Calculated properties

| Compound | Space group | System | Functional | Remark | E_f [eV per atom] | experiment |
|---|---|---|---|---|---|---|
| AgIn6Bi | P4/mmm | - | MACE-MPA-0 (machine-learned potential) | doubtful: it relaxed to a cell whose proportions differ from the given one's by over 8% | 0.03 | - |
| monoclinic bismuth trisulfide | P2_1/c | - | DFT (LDA) | doubtful: it includes the strain energy of another functional's geometry | -0.36 | Bi2S3 (bismuthinite, Pnma): formation enthalpy = -34.2 kcal/mol, or -0.297 eV/atom |
| RbLiGeF6 | P312 | - | BEEF-vdW | - | -2.85 | - |
| W8Zn | I4/mmm | - | vdW-DF-cx | doubtful: it includes the strain energy of another functional's geometry | 0.15 | - |
| orthorhombic Ta3SiC | Cmcm | - | DFT (r2SCAN) | doubtful: it includes the strain energy of another functional's geometry | -0.69 | - |
| rhombohedral Ga8NAs4Sb3 | R3m | - | vdW-DF3-opt2 | doubtful: it includes the strain energy of another functional's geometry | -0.10 | - |
| rhombohedral Fe3NiSi4 | R3 | - | SevenNet-l3i5 (machine-learned potential) | - | -0.57 | - |
| trigonal IrAgCu2Al4 | P3m1 | - | hybrid DFT (HSE06) | doubtful: it includes the strain energy of another functional's geometry | -0.43 | - |
| tetragonal CdSn4S2Te3 | I4/mmm | - | DFT-PBEsol | - | -0.30 | - |
| B2 plutonium telluride | - | - | mBEEF | - | -1.28 | - |
| hexagonal Ti3Ru3GeSi2 | P-62m | - | r2SCAN+SOC | doubtful: it includes the strain energy of another functional's geometry | -0.79 | - |
| HgAsP | R3m | - | RPA@r2SCAN | doubtful: it includes the strain energy of another functional's geometry | 0.05 | - |
| Ta4RhIn | I422 | - | DFT (r2SCAN) | - | 0.10 | - |
| trigonal TiNbNi2Cu2 | P-3m1 | - | DFT (r2SCAN) | - | -0.12 | - |
| MgCuZn2O4 | I-42m | - | TM | doubtful: it includes the strain energy of another functional's geometry | -1.41 | - |
| orthorhombic B3N2As | Fmm2 | - | RPA@r2SCAN | - | -0.25 | - |
| RuCu11 | C2/m | - | r2SCAN+rVV10 | - | 0.09 | - |
| TaMo7 | P4/mmm | - | PET-MAD-S 1.6 (machine-learned potential) | - | -0.06 | - |
| tetragonal TaNi2Al5 | I4/mmm | - | DFT-PBEsol | - | -0.47 | - |
| tetragonal Pb2Lu2O5 | P4/mmm | - | DFT (r2SCAN) | - | -2.38 | - |
| rhombohedral Mg4PdHg2 | R-3m | - | DFT (r2SCAN) | - | -0.36 | - |
| rhombohedral Sn2C9Si5 | R3m | - | DFT (r2SCAN) | - | 0.81 | - |
| TaVIr2 | I4mm | - | DFT (LDA) | doubtful: it includes the strain energy of another functional's geometry | -0.53 | - |
| rhombohedral SrPtCl6 | R-3m | - | PET-OMat-S+D3(BJ) (machine-learned potential) | - | -1.47 | - |
| hexagonal Ni3Fe | P6_3/mmc | - | DFT (LDA) | - | -0.05 | - |
| orthorhombic Hf2W2N3 | Imm2 | - | mBEEF | doubtful: it includes the strain energy of another functional's geometry | -0.77 | - |
| rhombohedral Ti3MoNi4 | R-3m | - | DFT-PBEsol | - | -0.27 | - |
| cubic Hf3Sn | Pm-3m | - | DFT-PBEsol | - | -0.30 | - |
| orthorhombic CrBrI2 | Amm2 | - | optPBE-vdW | not the ground state | -0.85 | - |
| tetragonal Sc3IrRhPb | I4/mmm | - | DFT-PBEsol | - | -0.80 | - |
| rhombohedral B5AlN4Sb2 | R3 | - | DFT-PBEsol | - | -0.10 | - |
| trigonal Zr3NbAl2C2 | P-3m1 | P-3m1 order with 17% unlike pairs | DFT-PBEsol | - | -0.68 | - |